Computed values

C14H14Cl2N2O4Zn (C2/c) by r2SCAN+rVV10 → cell volume per atom 10.8 Å3/atom
C3 O1 Se3 Y8 (R-3m) by DFT-r2SCAN → product of resistivity and electron mean free path along the least favourable axis 51.0 ×10⁻¹⁶ Ω m²
Ga4 La2 Ni5 (Fmmm) by DFT-r2SCAN → Ga 4s electron count per atom (filled states) 1.2, occupied Ga 4s band center relative to the Fermi level -6.90 eV, Ga 4p electron count per atom (filled states) 2.3, occupied Ga 4p band center relative to the Fermi level -3.03 eV
S2 Sc1 Y1 (R-3m) by DFT-r2SCAN → real permittivity ε′ at 633 nm -6.7, optical dielectric constant (imaginary part, 633 nm) 2.1
Cl8 Co2 La1 Rb1 (R-3) by r2SCAN+U+rVV10 shifted to the HSE06 gap → E_onset (direct absorption, α = 1/μm) 4.59 eV, calculated optical absorption onset relative to Eg 0.22 eV, E_onset (direct absorption, α = 10/μm) 5.50 eV, α_direct at λ = 589 nm 0.00 per μm, ideal solar cell efficiency η (thickness L = 0.5 μm, direct absorption) 0.0 %
LiTl3Mo2O8 (P63mc) by DFT-HSE06 → calculated electronic band gap 4.70 eV
CuBSeS (Cc) by DFT-HSE06 → calculated electronic band gap 2.37 eV
Ni2AgSi4 (R-3m) by DFT-r2SCAN → first-neighbor distance r(Ni–Si) 2.29 Å, first-neighbor distance r(Ni–Ag) 2.57 Å
Ca3 N7 P3 (P2/c) by DFT-r2SCAN → E_f -1.16 eV/atom
Cr1 K1 P2 S3 Se4 (C2) by r2SCAN+rVV10 → E_f -0.60 eV/atom
Sb2 Zn1 Zr5 (I4/mcm) by DFT-r2SCAN → L* 73, color coordinate a* 6, CIE 1976 b* coordinate 6, metric chroma C*ab 8
nickel aluminum oxide (P4_122) by r2SCAN+U → Pugh's ductility index (B/G) 1.89, longitudinal sound velocity vL 9.27 km/s, sound velocity vT (shear mode) 5.17 km/s, average sound speed v_avg 5.75 km/s, TD 815 K, lower limit of lattice thermal conductivity 2.5 W/m·K
Cl6 K1 Pa1 (C2/m) by r2SCAN+rVV10 → calculated direct gap Eg,dir with spin-orbit coupling included 2.63 eV
Al1 F7 Na3 (P-1) by DFT-r2SCAN → conduction-band density-of-states effective mass 19 m0, conduction-band effective DOS at 300 K 2.1e+21 cm⁻³, hole mass 9.9 m0, density of states effective mass of holes 14 m0, effective density of states in the valence band at 300 K 1.3e+21 cm⁻³, spacing between the uppermost valence band and the next one of like spin 0.00 eV
C14H16AlNS2 (P-1) by r2SCAN+rVV10 → cell volume per atom 10.3 Å3/atom
ordered MoTe0.5Se0.5S (P3m1) by r2SCAN+rVV10 → interband absorption onset energy 0.98 eV, solar absorptance of an opaque sample 60 %, visible transmittance T_vis at a film thickness of 10 nm 29 %, bandwidth of hyperbolic dispersion 0.00 eV, mean imaginary dielectric constant ε₂ due to interband transitions at wavelengths of 800 to 2500 nm 1.9